HSE gives Ta3NbN4O4 [C2] (remark: doubtful: it includes the strain energy of another functional's geometry) an alloy formation enthalpy from the I41md parent compounds TaNO and NbNO of 0.084 meV atom⁻¹.
r²SCAN+rVV10 predicts that gamma-cesium lead chloride has a calculated maximum gap around the Fermi energy of 2.750 eV and a calculated E_gap (HOMO-LUMO) of 2.750 eV.
HSE predicts that a Ga-for-Co substitution (site 1 of 2) in Sc4FeCo3 [I4/mmm] (site fraction 1/12) has an average DOS within approximately ±0.4 eV of the Fermi level of 0.283 states/eV per atom.
rev-vdW-DF2 predicts that the (100) surface of Sc2S2Se [Immm] (7.4 Å film) has an E_vac − E_CBM of 4.14 eV.
TPSS gives MgCr5Te3Se5 [Cm] (remark: doubtful: the average over energy may be far from the value at the Fermi level itself, and can even change the other way) an average DOS within approximately ±0.4 eV of the Fermi level of 0.203 states/eV per atom.
HSE predicts that a Ba-for-La substitution (15-fold site) in La2Zn5Sn [P21/m] (site fraction 1/8) has an average DOS within approximately ±0.4 eV of the Fermi level of 0.399 states/eV per atom.
HSE predicts that Ti3C [Immm] has an average DOS within approximately ±0.4 eV of the Fermi level of 0.574 states/eV per atom.
rVV10 gives SrCaAs2P4 [P1] (remark: doubtful: it includes the strain energy of another functional's geometry) an alloy formation enthalpy from the P-1 parent compounds CaAsP2 and SrAsP2 of 6.350 meV atom⁻¹.
HSE predicts that Rb substituting for K (site 2 of 2) in K2PbHgCl6 [R3] (1 in 6) has a calculated maximum gap around the Fermi energy of 2.774 eV and a calculated E_gap (HOMO-LUMO) of 2.774 eV.
r²SCAN predicts that Sc6PtCu5 [Cmmm] has a mean atomic volume of 17.1 A^3/atom.
evGW@r²SCAN predicts that neutral Al on the Sb site (site 2 of 3) in GaAl5As3Sb3 [Pm] (48-atom simulation cell) (remark: doubtful) has a calculated maximum gap around the Fermi energy of 0.680 eV and a calculated E_gap (HOMO-LUMO) of 0.680 eV.
r²SCAN gives Y3NiGa3Si2 [P-62m] an average DOS within approximately ±0.2 eV of the Fermi level of 0.455 states/eV per atom.
r²SCAN predicts that Hg13Bi2Se9Te6 [Cm] (middle pair) has a unit-cell edge length a of 7.795 Å, a lattice constant b of 22.48 Å, a lattice constant c of 11.34 Å and a shortest Bi–Bi distance of 5.220 Å.
GGA-PBEsol gives a neutral Si vacancy (site 2 of 6) in Si5C [P-4m2] (48-atom cell) (remark: doubtful) an average DOS within approximately ±0.4 eV of the Fermi level of 0.151 states/eV per atom.
GGA-PBEsol gives Sr2IrNiO6 [I4/m] a mean atomic volume of 11.8 A^3/atom.
GGA-PBEsol predicts that the (010) surface of Ti2GaGe3 [Amm2] (10.9 Å slab) has a work function Φ of 4.57 eV.